formula & symmetry & case & theory & remark & result \\
\hline
Hf-Pt-Al compound HfPtAl & P$\bar{6}$2m, #189 & - & HISS+SOC & - & calculated bandgap energy 0.0 eV \\
titanium arsenide Ti$_4$As$_3$ & I$\bar{4}$3d, #220 & zinc replacing arsenic (Zn$_{\mathrm{As}}$), site fraction 1/12 & GGA-PBEsol & - & energy of substitution 1.6 eV \\
Ru-Ni-Al compound Ru$_4$NiAl$_5$ & P4/mmm, #123 & - & BEEF-vdW & - & electronic DOS in a window of about ±0.2 eV centered on the Fermi energy 0.638 states/eV per atom \\
zirconium titanium tin oxide Zr$_4$TiSn$_3$O$_{16}$ & Pmm2, #25 & - & MACE-MPA-0 (machine-learned potential) & - & volume per atom 13 Å³/atom \\
Mg-Zr-Cu compound Mg$_3$ZrCu$_8$ & P3m1, #156 & iron replacing copper (Fe$_{\mathrm{Cu}}$) (site 1 of 4), site fraction 1/24 & SevenNet-l3i5 (machine-learned potential) & - & energy of substitution 0.8 eV \\
2H-TaS$_2$ & - & cadmium replacing tantalum (Cd$_{\mathrm{Ta}}$), site fraction 1/8 & optB88-vdW & doubtful: it includes the strain energy of another functional's geometry & energy of substitution 4.1 eV \\
francium silver bismuth iodide Fr$_2$AgBiI$_6$ & Fm$\bar{3}$m, #225 & germanium replacing bismuth (Ge$_{\mathrm{Bi}}$), site fraction 1/4 & MS-B86bl & doubtful: it includes the strain energy of another functional's geometry & energy of substitution 1.1 eV \\
hafnium silicide Hf$_3$Si & - & (100) slab, about 11 Å thick, with manganese in place of the outermost hafnium & HSE06 & - & electronic DOS in a window of about ±0.2 eV centered on the Fermi energy 0.437 states/eV per atom; spin polarization ratio near the Fermi energy -7.08 %; maximum local spin moment 4.248 μ_B \\
cesium vanadium fluoride Cs$_2$VF$_4$ & I4/mmm, #139 & (001)-oriented surface, t$_{film}$ = 14.6 Å & HSE06 & not the ground state & nearest-neighbor distance averaged over all atoms 2.370 Å; geometric slab thickness excluding atomic radii 11.87 Å; shortest interatomic distance d$_{min}$ 2.070 Å \\
ilmenite-type MnNaCl$_3$ & - & - & GGA-PBEsol & doubtful & directionally averaged hole effective mass (harmonic mean) 4.178 m0 \\
Mg-Ni-Ga compound Mg$_3$Ni$_2$Ga & Fd$\bar{3}$m, #227 & neutral magnesium-on-nickel antisite (Mg$_{\mathrm{Ni}}$), supercell of 24 atoms & LDA & - & electronic DOS in a window of about ±0.4 eV centered on the Fermi energy 0.413 states/eV per atom \\
zirconium oxide Zr$_2$O & P$\bar{3}$m1, #164 & (11$\bar{2}$0)-oriented surface, t$_{film}$ = 6.5 Å & HSE06 & - & workfunction 2.8 eV \\